Computed values

## BeSiF6 (space group R-3), (10-10) surface
r2SCAN meta-GGA results
surface energy σ: 0.31 J m-2

## ScTiH4 (space group P4/mmm), (201) surface
r2SCAN meta-GGA results
surface energy σ: 1.38 J m-2

## ZrTiTa4O8N4 (space group P-1), (103) surface
r2SCAN meta-GGA results
surface energy σ: 1.38 J m-2

## FeLa2O6Rh (space group P21/c, No. 14), (011) facet
r2SCAN meta-GGA results
surface energy σ: 1.61 J m-2

## AsInSiSn (space group R3m, No. 160), (02-21) facet
r2SCAN+rVV10 results
remark: may be polar
surface energy σ: 1.01 J m-2

## Co2S4Zn (space group Fd-3m, No. 227), (311) facet, no spin
r2SCAN meta-GGA results
remark: may be polar
surface energy σ: 1.05 J m-2

## Ba3Au4Al4 (space group Immm), (114) surface
r2SCAN meta-GGA results
surface energy σ: 0.69 J m-2

## Cs3CuI2Te2Zn (space group I-4m2, No. 119), (105) facet
r2SCAN meta-GGA results
surface energy σ: 0.18 J m-2